Calculated properties

HSE06 on r²SCAN geometries gives a Zn atom (bonded to 4 O; 2.66 Å from the defect) at interstitial H (charge -1; as H on metal; nearest metals Ga at 1.6 Å, Ga at 1.8 Å, Ga at 2.6 Å, Zn at 2.7 Å and Zn at 3.4 Å) in low-density amorphous structure of InGaZnO$_{4}$ at 5.24 grams per cubic centimetre (remark: such values missed their lab check; a learned potential made the glass; usually not the lowest form at this charge) a C_Q (e²qQ/h) of ⁶⁷Zn of 20.6 MHz.